Calculated properties

## MgCd2(PO4)2 (space group P-1)
r2SCAN+U results
K0: 78 GPa

## Bi₂ZnO₅ (space group No. 61)
r²SCAN results
K0: 107 GPa